DFT results

We ran the study of a defect (r²SCAN, against HSE06's band edges) on interstitial H in BiSc3S6 in P21/m and found that its ΔEf of the defect at midgap under optimal growth conditions for its formation is 1.15 eV.